The bound C–vacancy pair, with the vacancy on the Al site, in cobalt monoaluminide [Pm3̄m] (C coordination: 4 Co + 1 Al, vacancy E_f included, C ref.: CH₄ with H₂ evolved, Al ref.: pure element) was studied in r2SCAN meta-GGA (remark: not checked against measurements; run without spin, though r2SCAN would give the crystal moments), where its solution energy (without zero-point energy) equals 6.05 eV and its solution energy (with zero-point energy) equals 5.48 eV.

1,3-dimethylimidazol-2-ylidene adsorbed on methylated a-SiO₂ slab modeling SiOCH, bearing 2.8 Si-CH₃ groups and 1.4 OH groups per nm² (1.45 nm² surface unit cell) was studied in ωB97M-V//r²SCAN+rVV10 (remark: not checked against measurements; one patch of a glass that a learned potential made; the slab may have a lower form), where its molecular adsorption energy (negative if bound) equals -1.19 eV.

Within DFT-LDA, wurtzite Al₀.₇₅Sc₀.₂₅N containing 16.7 at.% lanthanum relative to total cations (no applied stress, one SQS realization with cell contents Al₂₈Sc₁₂La₈N₄₈) (remark: not checked against measurements) is found to have a lattice constant a of 3.340 Å and a lattice constant c of 5.136 Å.

The reaction Y* + 3 F* + 3 Sn(acac)2(g) → Y vacancy + Y(acac)3(g) + 3 SnF(acac)(g) at a top Y atom (originally bonded to 8 F) on (010) surface of YF₃ (surface unit cell of 1.66 nm²) was studied in r²SCAN+rVV10 (remark: this method missed its lab check on which materials etch), where its overall reaction energy per atom removed equals 4.50 eV.